First-principles data

Formula; Space group; Theory; K_0 [GPa]
Lu2O2Pb; I4/mmm; r2SCAN meta-GGA; 71
AlO6Y3; Cmc2_1; r2SCAN meta-GGA; 152